dissociation of adsorbed CH₃CH₂I into adsorbed C₂H₅ and I on Cl-precovered Ru(0001) (5.9 Cl atoms per nm²), supercell area of 1.02 nm²
functional: rev-vdW-DF2
C-I distance in the transition state (breaking bond): 3.00 Å
magnitude of the transition state's imaginary frequency (rigid slab): 70 cm-1
net Bader charge on the adsorbate in the transition state: 0.10 e
zero-point correction to the forward barrier: -0.07 eV

amorphous phase of In-Ga-Zn-O with 3:1:1 cation stoichiometry, O atom (bonded to 3 In and 1 Zn; 3.42 Å from the defect) at an O vacancy (charge +2; the missing O was bonded to 2 In and 2 Zn; nearest metals Zn at 2.2 Å, In at 2.5 Å, Zn at 2.6 Å, In at 2.7 Å and Zn at 3.6 Å)
functional: LAK on r2SCAN geometries
remark: such values missed their lab check; a learned potential made the glass
quadrupole coupling C_Q of ¹⁷O: 2.22 MHz